[HSE06 ΔSCF on r2SCAN+rVV10 geometries] bare Ge(100), with buckled dimers (p(2×2)), surface Ge atom (bonded to 3 Ge, and to C of the adsorbate; 0.4 Å below the adsorbate-free surface's top heavy atom) beside reacted GaEt3 (split into C4H10Ga (on Ge) and C2H5 (on Ge)), coverage 0.78 per nm² (remark: its lab check passed, but had no case like this; a 3p hole stands in for the 3d one; other products may be lower): core-level Ge 3d5/2 binding energy (from the vacuum level of the adsorbate-free surface, calibrated to one measured line) = 33.83 eV, core-level Ge 3d5/2 binding-energy shift (relative to the substrate's own line) = 0.01 eV